orthorhombic dimolybdenum carbide, Cl_C defect, substitution level 1/8; r²SCAN; unit-cell edge length a: 4.733 angstrom; cell length b: 6.180 angstrom; c: 5.307 angstrom; average nearest-neighbor distance at the 6-coordinate dopant site: 2.349 angstrom; volume change per atom: 3.918 %
monoclinic In2Al3P5 in C2; DD-r²SCANH; theoretical widest DOS gap near the Fermi level E_F: 2.580 eV; theoretical ε(lowest unoccupied) − ε(highest occupied): 2.580 eV
orthorhombic SiGe(001) in Fmmm, H-terminated 14.6 Å slab; r²SCAN+SOC; conduction band minimum below the vacuum level: 3.70 eV
tetragonal La2Rh2Au in P4/mbm; r²SCAN; unit-cell edge length a: 7.509 angstrom; c: 3.947 angstrom; crystallographic density D_x: 10.15 g/cm³; mean distance to the closest neighbouring atom: 2.843 angstrom; closest atom–atom distance: 2.815 angstrom
hexagonal La2CuZnSi2 in P-6m2, neutral Vac_La defect, 24-atom supercell; r²SCAN; density of states within about 0.4 eV of the Fermi energy: 0.479 states/eV per atom
orthorhombic V2WCr3(100) in Cmmm, 4.1 Å thick; rMS-RPBEl; density of states within about 0.2 eV of the Fermi energy: 1.408 states/eV per atom
monoclinic Na2TiO3(001) in C2/c, 10.0 Å thick; HSE; conduction band minimum below the vacuum level: 1.30 eV
ScHf2Zr3N6 in C2/m, (010) surface, 14.4 Å film; HSE; vacuum work function: 2.75 eV
Ba2LaAg6, film, in (10-10) orientation,, thickness ≈ 7 Å, indexed as {11-20} in the underlying hexagonal cell, Cd substituted for the outermost Ag; HSE; theoretical E_g: 0.00 eV
cubic Sc2Ir6B in Fm-3m; GGA-PBEsol; VRH Poisson's ratio: 0.273; polycrystalline longitudinal sound velocity: 5.341 km s⁻¹; shear sound speed (polycrystalline): 2.985 km s⁻¹; Debye temperature Θ_D from the average sound velocity: 409.8 K
rhombohedral VMo4(0001) in R-3m, 8.9 Å thick; GGA-PBEsol; surface energy γ: 3.44 J/m^2
orthorhombic SrMgSn(100) in Pnma, 16.2 Å thick; MACE-MPA-0 (machine-learned potential); surface energy γ: 0.79 J/m^2